crystal	symmetry	system	functional	remark	result
Ni-Al compound Ni2Al3	P-3m1	bismuth incorporated on the aluminum sublattice, energetically preferred site among the inequivalent ones	r²SCAN	-	partial charge on bismuth from Bader analysis -0.29 e; magnetic moment on the Bi atom 0 Bohr magnetons; Ω_rel 10.9 Å^3; closest Bi-Ni contact 2.49 Å; closest Bi-Al contact 2.85 Å
a-GaZnO (Ga:Zn = 1:5)	-	O atom (bonded to 1 Ga and 3 Zn; to 1 Ga and 2 Zn without the defect; 3.15 Å from the defect) at interstitial H (charge -1; as a hydroxyl; nearest metals Zn at 2.2 Å, Zn at 2.4 Å, Zn at 2.4 Å, Zn at 2.4 Å and Zn at 2.8 Å)	r²SCAN	such values missed their lab check; a learned potential made the glass; it may ionize in a larger cell; metals trap two of the electrons, and in HSE06 such forms are almost never as stable as charge +1; includes a lasting rearrangement of the glass	electric quadrupole coupling constant C_Q of the O-17 nucleus 3.24 MHz; asymmetry parameter η of the electric field gradient tensor 0.76
amorphous In-Ga oxide (In:Ga = 2:1)	-	Ga atom (bonded to 5 O; 2.27 Å from the defect) at interstitial H (charge -1; as a hydroxyl; nearest metals Ga at 2.3 Å, Ga at 2.4 Å, In at 2.6 Å, In at 2.8 Å and Ga at 3.0 Å)	HSE06 on r2SCAN geometries	such values missed their lab check; a learned potential made the glass; it may ionize in a larger cell; metals trap two of the electrons, and in HSE06 such forms are almost never as stable as charge +1; includes a lasting rearrangement of the glass	gallium-71 quadrupolar coupling C_Q 16.1 MHz
C	Fd-3m	Mg on C's site next to Sn on C's site, charge -1, spin 1/2, about C1 symmetry, nucleus: C with 4 C at 1.45 to 1.65 Å and 1 Mg at 1.84 Å, 3.07 Å from the atom with the most spin	PBEsol on HSE06 geometries	-	A_iso(¹³C) -9.69 MHz; anisotropic ¹³C HFC A_aniso (A∥ = A_iso + 2A_aniso) 1.67 MHz; site spin magnetisation (Voronoi-cell integration) 0.015 electrons
B diffusion along the coincidence interface of Ru(0001) with β-Si3N4(0001)	-	25:3 heterointerface supercell, azimuthal angle 30°, misfit strain of 2.6% and 2.6% accommodated in Si3N4	RPBE	the same calculation in r2SCAN missed its lab check; an idealized interface	boron interstitial migration energy in the [2-1-10] direction 1.82 eV; boron interstitial migration energy in the [01-10] direction 1.82 eV
Si(110) surface with all other surface sites capped by H	-	reaction Si2H6(g) → SiH3* + SiH3* (dissociative adsorption) at two top atoms that face each other across a trough (bare Si and bare Si), 1.25 nm² surface cell	transition-state theory on rev-vdW-DF2//r2SCAN+rVV10	r2SCAN+rVV10 missed its lab check on barriers; a barrierless path may exist	log10 r (r in s⁻¹ per free site), from the gas phase at 1 Torr and 400 °C 1.6; log10 r (r in s⁻¹ per free site), from the gas phase at 1 Torr and 600 °C 1.8; log10 r (r in s⁻¹ per free site), from the gas phase at 1 Torr and 800 °C 2.0; log10 r (r in s⁻¹ per free site), from the gas phase at 1 Torr and 1000 °C 2.2; log10(k/s⁻¹) from the adsorbed state at 400 °C 9.0; log10(k/s⁻¹) from the adsorbed state at 600 °C 9.5
pristine monoclinic HfO2(001)	-	O atom (bonded to Ru) of intact adsorbed RuO4, θ = 0.95 nm⁻²	HSE06 ΔSCF on r2SCAN+rVV10 geometries	its lab check passed, but had no case like this; the surface is metastable, as it has a lower form; a bond of the surface opens; less sure, as electrons probably drifted into a level that the hole pulls down	O 1s binding energy (referenced to the vacuum level of the adsorbate-free surface, calibrated to one measured line) 538.08 eV; binding energy offset of the oxygen 1s photoemission peak from the substrate's own peak 2.04 eV
reaction Ru(MeCp)2* → Ru(cyclo[C(CH2)CHCHCHCH])(MeCp)* + H* on Ru(0001) precovered with 7.5 NH per nm²	-	surface cell area 1.59 nm²	RPBE//rev-vdW-DF2	the layer has a lower arrangement that the search missed; any barrier to entering the layer is left out	transition-state level on the energy profile, with the gas-phase reactant as zero 2.38 eV
layered perovskite Sr4Ti3O10 (Ruddlesden-Popper type) with Ca occupying 2 of the Sr sites in every 2 formula units	-	lowest arrangement found, stress-free, space group Pc, the ideal Ruddlesden-Popper cell's axes a ≤ b	LDA	the same calculation in PBEsol on the r2SCAN+rVV10 structure missed its lab check; the Ruddlesden-Popper cell can't hold tilts that may lower it	optical dielectric constant along the a axis 5.70; electronic dielectric constant ε∞ along b 5.70; ε^∞_cc 5.52
bare zinc-blende ZnS(110)	-	etch step Br2(g) → Br (on 1 S) + Br (on 2 Zn) (Br2 breaking its Br-Br bond), 1.22 nm² surface cell	HSE06-D3(BJ)//r2SCAN+rVV10	not checked against measurements	adsorption energy of the reactant in the initial state, negative when bound -0.85 eV; reaction energy from the separated reactants to the product -0.58 eV
a single Re adatom on Al(111)	-	unreacted with the surface	r2SCAN+rVV10	this method missed its lab check	single-atom adsorption strength relative to the gas-phase atom (higher = more strongly bound) 4.12 eV
H transfer from adsorbed Si3H8 to the surface, leaving adsorbed SiH3SiHSiH3, on Si-terminated C54-TiSi2(111) already bearing 3.7 N(CH3)2 per square nanometer	-	surface cell area 1.36 nm²	r2SCAN+rVV10//rev-vdW-DF2	not checked against measurements; an adsorbed state may be short-lived; it may split as it lands; the surface itself rearranges; the layer rearranges into a higher form than its reference, and a lower one may exist	reaction energy with each species adsorbed separately 0.04 eV
ordered In0.5Al0.5P	P-4m2	Zn(Al) center	DD-RSH-CAM	-	nearest-neighbour distance dNN of Zn (neighbour: P), charge 0 2.40 Å; displacement of Zn from the lattice site in charge state 0 0.02 Å; nearest-neighbour distance dNN of Zn (neighbour: P), charge -1 2.41 Å; displacement of Zn from the lattice site in charge state -1 0.01 Å
4H-SiC	-	Ti(Si)–P(Si) pair, ground-state structure at each charge state q	HSE06	not checked against measurements	relaxation volume in charge state 0 4.5 Å^3; slope of the defect formation energy versus biaxial strain in the (001) plane (tensile positive) for charge state 0 -175 meV/%; minimum ∂E_form/∂ε over orientations, uniaxial tension along [100] with lateral relaxation, charge state 0 -103 meV/%; highest slope of formation energy vs. tensile strain among defect orientations, uniaxial stress along [100], charge 0 -48 meV/%
hydroxylated α-Al2O3(0001), with 15.3 bridging OH per nm²	-	band of the O-H stretch of weakly hydrogen-bonded OH bonded to two Al and Hf (2 modes per cell) at the reacting site before the step O-H* + (O)2HfCl2* → (O)3HfCl* + HCl (earlier: HfCl4 binds at O-H and loses Cl as HCl, then the grafted group loses Cl as HCl to another O-H), 1.4 nm² cell	PBEsol	not checked against measurements	integrated IR absorption intensity per cell, polarised along the surface normal 51 km/mol
gaseous Cr(CO)4(NCMe)	-	name: (acetonitrile)tetracarbonylchromium	r2SCAN-D4//ωB97X-D3(BJ)	not checked against measurements; the double hybrid and the other functionals disagree; a ground state's spin is unsure	adiabatic IE 7.27 eV
α-cristobalite SiO2(101) with a single-silanol density of 4.9 nm⁻²	-	band of the antisymmetric Ir-C stretch of CH bonded to two C and Ir (mixed with the skeletal bend at CH bonded to two C and Ir; rock of CH2 bonded to two C; the higher in wavenumber of 2 such; 2 modes per cell) at the reacting site after the step O-H* + Ir(EtCp)(cod) → O-Ir(cod)* + EtCpH (cod = 1,5-cyclooctadiene), cell area 1.6 nm²	r2SCAN+rVV10	such values missed their lab check in r2SCAN+rVV10; the product may have lower forms	position of the band's lowest-lying mode in the harmonic approximation 511 1/cm; highest harmonic frequency in the band 535 1/cm
a-In–Ga–Zn–O with cation ratio In:Ga:Zn = 2:1:3	-	Zn atom (bonded to 3 O; 3.65 Å from the defect) at an O vacancy (charge +2; the missing O was bonded to 2 Ga and 1 Zn; nearest metals Ga at 1.4 Å, Zn at 2.2 Å, Ga at 2.5 Å, Zn at 2.7 Å and Zn at 2.8 Å)	LAK on r2SCAN geometries	such values missed their lab check; a learned potential made the glass; includes a lasting rearrangement of the glass	QCC C_Q for Zn-67 54.6 MHz
a-In–Ga–Zn–O with cation ratio In:Ga:Zn = 3:1:2	-	O atom (bonded to 4 In; 2.52 Å from the defect) at an O vacancy holding one H (charge -1; as H on metal; the missing O was bonded to 3 In and 1 Ga; nearest metals In at 2.0 Å, Ga at 2.1 Å, In at 2.2 Å, In at 2.2 Å and Zn at 3.3 Å)	LAK on r2SCAN geometries	such values missed their lab check; a learned potential made the glass; it may ionize in a larger cell; metals trap two of the electrons, and in HSE06 such forms are almost never as stable as charge +1	electric quadrupole coupling constant C_Q of the O-17 nucleus 4.19 MHz
non-crystalline InGaZnO4 formed by cooling at 3 kelvin per picosecond	-	O atom (neighbours Ga at 1.91 Å (which has 5 O), In at 2.07 Å (5 O), In at 2.12 Å (5 O); 2.42 Å from the defect) at an O vacancy (charge +2; the missing O was bonded to 3 In and 1 Zn; nearest metals In at 2.2 Å, In at 2.3 Å, In at 2.6 Å, Zn at 2.7 Å and Ga at 3.1 Å), broadened by 1 eV, energy scale aligned to the experimental peak of ZnO	r2SCAN with half a core hole	such values missed their lab check; a learned potential made the glass	energy of the 5th of 5 peaks in the oxygen K-edge X-ray absorption spectrum 546.7 eV
Fe at the coincidence interface of Cu(111) with Ti-terminated TiN(111)	-	substituting for Cu 1.1 Å from the interface plane, one solute atom per 0.66 nm², matched at 4:3 surface cells, rotated by 30°, TiN strained by -2.4% and -2.4%	r²SCAN	not checked against measurements; an idealized interface, with no sites tried inside the TiN	solute segregation energy, referenced to a substitutional site in bulk Cu (negative values favour segregation) -0.22 eV
surface reaction IrCl(CO)3_ads → Ir(CO)3_ads + Cl_ads on Ir(111) with 5.8 × 10¹⁴ cm⁻² of preadsorbed CH3	-	surface cell area 1.03 nm²	rev-vdW-DF2	this method missed its lab check on clean surfaces' barriers; no saddle, as the path falls straight to the products	energy of the highest point on the proposed path relative to the gas-phase reactant -2.15 eV
monoclinic ZrO2	-	Se(O) center, O site surrounded by 3 Zr atoms averaging 2.09 Å away, m_tot(q = +3) = 1 μB, m_tot(q = +2) = 0 μB	HISS	it has rearranged away from the named sites; one charge is never the lowest (negative U); such values missed their lab check	classical (Franck-Condon) emission energy for radiative electron capture at charge +3 3.19 eV; Franck-Condon photoionization energy for electron release from charge +2 5.38 eV
a-In–Ga–Zn–O with cation ratio In:Ga:Zn = 2:1:1	-	O atom (neighbours Zn at 1.94 Å (which has 4 O), In at 2.06 Å (2 O), In at 2.10 Å (6 O); 3.34 Å from the defect) at an O vacancy holding one H (charge 0; as H on metal; the missing O was bonded to 1 In, 1 Ga and 1 Zn; nearest metals Ga at 1.7 Å, Zn at 1.9 Å, In at 2.5 Å, In at 3.7 Å and In at 3.9 Å)	HSE06 on r2SCAN geometries	not checked against measurements; a learned potential made the glass; it may ionize in a larger cell; this form is never the stable one in HSE06	contact hyperfine parameter for O-17 -60.1 MHz; smallest-magnitude ¹⁷O A-tensor principal component -47.8 MHz; ¹⁷O hyperfine coupling Ayy (intermediate-magnitude principal value) -48.6 MHz; principal ¹⁷O hyperfine coupling constant of largest magnitude -84.0 MHz
short-circuited Mo(110)/wurtzite Al0.67Sc0.33N(0001)/Mo(110) capacitor	-	8 cation planes thick, ordered alloy with zigzag chains of the rarer cation, bcc Mo strained to fit the film, single domain, with Y in place of all the outermost cations at its top interface, at the bottom electrode	spin-polarized r2SCAN+rVV10 on geometries relaxed without spin	the same calculation in r2SCAN+rVV10 missed its lab check; an interface reacted; carriers spilled into the film in r2SCAN+rVV10, so barriers and fields reflect a pinned band edge, not the interface; includes any change in the interface's bonding	ferroelectric modulation of the electron barrier height (polarisation away from minus towards the electrode) -0.55 eV
Cr-doped polar orthorhombic Hf0.5Zr0.5O2 (Pca2₁) with Cr on 12.5% of cation sites and charge-compensating vacancies on 3.12% of O sites	-	stress-free cell, one SQS of composition Hf14Zr14Cr4O62, uniform +P to -P reversal, polar ↔ spacer layers	HSE06 on r2SCAN+rVV10 geometries	not checked against measurements	activation barrier for ferroelectric switching 24.8 meV per formula unit
a-In–Ga–Zn–O with cation ratio In:Ga:Zn = 2:3:1	-	O atom (bonded to 1 In and 2 Ga; 2.95 Å from the defect) at an O vacancy with one H 3.9 Å away (charge -1; as H on metal; the missing O was bonded to 1 In, 2 Ga and 1 Zn; the metals nearest to the vacant site are Zn at 1.5 Å, Ga at 1.8 Å, Ga at 2.1 Å, Zn at 2.6 Å and In at 3.6 Å)	r²SCAN	such values missed their lab check; a learned potential made the glass; metals trap two of the electrons, and in HSE06 such forms are almost never as stable as charge +1	electric quadrupole coupling constant C_Q of the O-17 nucleus 3.10 MHz; asymmetry parameter η of the electric field gradient tensor 0.61
Mo(CH2CHCH2)Cp(CO)2 adsorbed on Mo(110) precovered with 9.1 NH per nm²	-	surface cell area 1.75 nm²	RPBE//rev-vdW-DF2	the same calculation in rev-vdW-DF2 missed its lab check on clean surfaces; the layer has a lower arrangement that the search missed	adsorption energy E_ads (negative = bound) 0.55 eV
bare rhodium (111) substrate	-	band of the skeletal bend at C bonded to Ni, O and Rh (mixed with the antisymmetric Ni-C stretch of C bonded to Ni, O and Rh; the lower in wavenumber of 2 such; one mode per cell) at the reacting site after the step Ni(CO)4 → Ni(CO)3* + CO*, cell area 1.0 nm²	r2SCAN+rVV10	the product may have lower forms	fraction of the band's vibrational character from the assigned motion 37 %
a shorted capacitor of polar (Pca21) ZrO2 (111) between Ru(0001) electrodes	-	6 cation planes thick, hcp Ru strained to fit the film, abrupt single-domain model, polarization counted from cubic fluorite, polarized from bottom to top, with one O vacancy just above cation plane 4 from the bottom (by its place in the cubic fluorite), on a site that is threefold in the bulk, one per 46 Å², neutral cell	r2SCAN+rVV10	not checked against measurements	ΔNe (Bader, defect to bottom electrode's own atoms) 0.12; ΔNe (Bader, defect to top electrode's own atoms) 0.23
W	Pm-3n	B trapped at a vacancy, the lowest of the inequivalent W sites	RPBE on rescaled r2SCAN geometries	not checked against measurements	common logarithm of the vacancy content per matrix atom that puts half of the B in B–vacancy complexes at 100 °C -40.7; common logarithm of the vacancy content per matrix atom that puts half of the B in B–vacancy complexes at 400 °C -22.6; common logarithm of the vacancy content per matrix atom that puts half of the B in B–vacancy complexes at 800 °C -14.3
a-InZnO (In:Zn = 2:1)	-	O atom (neighbours Zn at 1.96 Å (which has 4 O), In at 2.16 Å (5 O), In at 2.31 Å (5 O), In at 2.38 Å (6 O); 2.37 Å from the defect) at an O vacancy (charge +2; the missing O was bonded to 4 In; nearest metals In at 2.0 Å, In at 2.1 Å, In at 2.3 Å, In at 2.6 Å and In at 3.4 Å)	r2SCAN with half a core hole	such values missed their lab check; a learned potential made the glass	O K-edge XAS onset shift vs. the same atom in the defect-free structure -0.44 eV; O K-edge XANES centroid shift (same atom, with defect minus without) 0.01 eV